Simulation summary

r2SCAN+U+rVV10 gives FeO₃H₃ (No. 161) a maximum on-site magnetic moment of 4.01 Bohr magnetons, a magnetization of 0.00 T and an energy of the lowest non-ferromagnetic order relative to the ferromagnetic state of -165 meV per magnetic atom.

DFT-r2SCAN predicts that FeVScSi₂ (No. 12) has a maximum on-site magnetic moment of 1.81 Bohr magnetons, a magnetization of 0.00 T, a magnitude of the spin polarisation P at the Fermi energy of 0.0 % and an energy of the lowest non-ferromagnetic order relative to the ferromagnetic state of -76 meV per magnetic atom.